First-principles data

DFT (PBEsol) predicts that hexagonal Nb5In [P-62m] (lattice fixed to that of Zr5In) has a ρλ along the c-axis of 11.31 10⁻¹⁶ Ω m².
r2SCAN meta-GGA predicts that tetragonal BaAuInGe2 [I4mm] has a ρλ along the c-axis of 25.87 10⁻¹⁶ Ω m².
r2SCAN meta-GGA gives tetragonal TiNi3Li2 [P4/mmm] (lattice fixed to that of TiNi3Zn2) a ρλ along the c-axis of 9.767 10⁻¹⁶ Ω m².
r2SCAN meta-GGA predicts that trigonal In2AuSn2 [P3m1] has a ρλ along the c-axis of 11.26 10⁻¹⁶ Ω m².
DFT (PBEsol) predicts that trigonal Pt2Zn2Sn [P-3m1] has a ρλ along the c-axis of 13.31 10⁻¹⁶ Ω m².
r2SCAN meta-GGA gives tetragonal CdCo3Al2 [P4/mmm] a ρλ along the c-axis of 22.88 10⁻¹⁶ Ω m².
DFT (PBEsol) predicts that trigonal BaLaSi2Ge2 [P-3m1] (lattice fixed to that of BaLaAl2Ge2) has a ρλ along the c-axis of 23.28 10⁻¹⁶ Ω m².
DFT (PBEsol) gives tetragonal LaCu2SnGe [I4mm] a ρλ along the c-axis of 14.40 10⁻¹⁶ Ω m².
r2SCAN meta-GGA gives tetragonal LiPtH [P4/mmm] a ρλ along the c-axis of 15.69 10⁻¹⁶ Ω m².
r2SCAN meta-GGA gives tetragonal CaHfSb [P4/nmm] a ρλ along the c-axis of 489.9 10⁻¹⁶ Ω m².
r2SCAN meta-GGA predicts that LiPdH [P4/mmm] has a ρλ along the c-axis of 14.57 10⁻¹⁶ Ω m².
r2SCAN meta-GGA predicts that rhombohedral Hf2ZrCN [R3m] has a ρλ along the c-axis of 17.00 10⁻¹⁶ Ω m².
r2SCAN meta-GGA predicts that tetragonal CaZr2Ag2 [I4/mmm] (lattice fixed to that of CaZr2Pt2) has a ρλ along the c-axis of 10.38 10⁻¹⁶ Ω m².
r2SCAN meta-GGA predicts that tetragonal Au2AgIn2Sn [P-4m2] has a ρλ along the c-axis of 16.58 10⁻¹⁶ Ω m².
r2SCAN meta-GGA predicts that tetragonal CaCdCu [P4/nmm] has a ρλ along the c-axis of 24.57 10⁻¹⁶ Ω m².
r2SCAN meta-GGA gives tetragonal Ti4NiAl [I422] a ρλ along the c-axis of 9.864 10⁻¹⁶ Ω m².
r2SCAN meta-GGA predicts that rhombohedral Ta2Nb3Ge [R-3m] has a ρλ along the c-axis of 12.66 10⁻¹⁶ Ω m².
WC gives tetragonal InSn [P4/mmm] a ρλ along the c-axis of 8.873 10⁻¹⁶ Ω m².
DFT (PBEsol) predicts that tetragonal Zn4Si [I-42m] (lattice fixed to that of Au4Si) has a ρλ along the c-axis of 7.170 10⁻¹⁶ Ω m².
r2SCAN meta-GGA predicts that tetragonal SrZn2GaGe [I4mm] has a ρλ along the c-axis of 31.33 10⁻¹⁶ Ω m².
r2SCAN meta-GGA predicts that tetragonal BaAu2ZnGa [I-4m2] has a ρλ along the c-axis of 34.89 10⁻¹⁶ Ω m².
r2SCAN meta-GGA gives Ti4ZrRh [P4/mmm] (remark: doubtful) a ρλ along the c-axis of 26.73 10⁻¹⁶ Ω m².
DFT (PBEsol) predicts that tetragonal Ag4IrCu [I422] has a ρλ along the c-axis of 18.51 10⁻¹⁶ Ω m².
r2SCAN meta-GGA gives trigonal In2AgSn2 [P3m1] a ρλ along the c-axis of 8.617 10⁻¹⁶ Ω m².